DFT results

1. CaAl₂Si₂O₈ (space group P-3c1, no. 165): DFT (r2SCAN) energy of formation -3.25 eV/atom; vs experiment: CaAl2Si2O8 (anorthite, P-1): formation enthalpy = -1009.3 kcal/mol (298 K)
2. Ti₅ON₄ (space group I4/mmm, no. 139): DFT-PBE net moment 0.00 μB/atom
3. La2FeO2Cl4 (space group P-4m2): r2SCAN+rVV10 largest atomic moment 3.40 μB, magnetisation 0.00 T, lead of parallel spins over the best other order -32 meV per magnetic atom
4. Co₃Si₂O₅(OH)₄ (space group P31m, no. 157): r2SCAN+rVV10 energy of formation -1.77 eV/atom
5. Ta₃BN (space group Pnma, no. 62): DFT-PBE energy of formation -0.84 eV/atom
6. Co₂TiGe (space group Fm-3m, no. 225): DFT (r2SCAN) shear modulus 99 GPa, Young's modulus 255 GPa
7. GdCu₅In (space group Pnma, no. 62): DFT (r2SCAN) volume 15.3 Å³/atom
8. La2CrO2I4 (space group P-1): r2SCAN+U energy of formation -2.22 eV/atom
9. double perovskite Sr₂YbRuO₆: DFT (r2SCAN) calculated band gap 0.79 eV
10. hexagonal Li2O2 (space group P63/mmc): DFT (r2SCAN) density 2.39 g/cm³, energy above competing phases -34 meV/atom, cohesive energy 3.74 eV/atom; vs experiment: density = 2.31 g/cm³ (hexagonal, 298 K)
11. CsKSrWO₅ (space group P4/nmm, no. 129): DFT (r2SCAN) energy of formation -2.46 eV/atom
12. Cr₂MoO₆ (space group P4₂/mnm, no. 136): hybrid DFT (HSE06) calculated band gap 2.22 eV
13. Ca₃SiH₂ (space group Cmcm, no. 63): DD-r2SCANH excess of the least direct gap over the band gap by DD-r2SCANH 0.00 eV
14. LiRuF6 (space group R-3): hybrid DFT (HSE06) calculated least direct gap 3.68 eV
15. MnSn2F6 (space group P21/c): r2SCAN+U net moment 0.00 μB/atom
16. TlAg₅Se₃ (space group P4/nbm, no. 125): hybrid DFT (HSE06) calculated least direct gap 0.58 eV
17. NaLuBr₄ (space group P2/c, no. 13): r2SCAN+rVV10 density 4.70 g/cm³, energy above competing phases 18 meV/atom, cohesive energy 3.90 eV/atom
18. SrCaMg₂Si₂ (space group P4mm, no. 99): DFT (r2SCAN) density 2.62 g/cm³, energy above competing phases 21 meV/atom, cohesive energy 3.25 eV/atom
19. ThNBr (space group P4/nmm): optB86b-vdW calculated least direct gap 2.59 eV
20. K₄MnPd₃F₁₂ (space group P-1, no. 2), transition: Curie: r2SCAN linear response mean-field Curie temperature by linear response 788 K, Curie-Weiss temperature by linear response -445 K, magnon bandwidth by linear response 316 meV, spin-wave stiffness by linear response 1735 meV Å²
21. Na₂CoS₂ (space group P4₂/nmc, no. 137): r2SCAN+rVV10 calculated least direct gap 1.29 eV
22. BaSrZnF₆ (space group I4mm, no. 107): DFT (r2SCAN) volume 14.4 Å³/atom
23. AgIrO₂ (space group R-3m, no. 166): hybrid DFT (HSE06) volume 13.2 Å³/atom
24. Lu₂Ir₃Ge (space group P6₃/mmc, no. 194): DFT (r2SCAN) volume 17.2 Å³/atom
25. SrAlPbH (space group P-3m1): r2SCANh calculated least direct gap 1.22 eV, density 5.78 g/cm³, energy above competing phases 15 meV/atom
26. Fe₂AlVO₆ (space group P1, no. 1): r2SCAN+U calculated band gap 1.11 eV
27. KZnAs (space group P-6m2, no. 187): DFT (r2SCAN) density 3.77 g/cm³, energy above competing phases 9 meV/atom, cohesive energy 2.33 eV/atom
28. CsCl-type PdIn: r2SCAN, from the elastic constants longitudinal sound speed of a polycrystal 4.14 km/s, shear sound speed of a polycrystal 1.82 km/s, Debye temperature from the elastic constants 232 K
29. NiMnCr2O6 (space group R3): r2SCAN+U bulk modulus 223 GPa
30. scheelite-type RbOsO₄: DFT (r2SCAN) largest atomic moment 0.30 μB, magnetisation 0.00 T, lead of parallel spins over the best other order -8 meV per magnetic atom
31. Cu₃ZnS₈ (space group R-3, no. 148): r2SCAN+rVV10 volume 16.3 Å³/atom
32. Li₃HgN (space group Pm-3m, no. 221): DFT (r2SCAN) volume 13.2 Å³/atom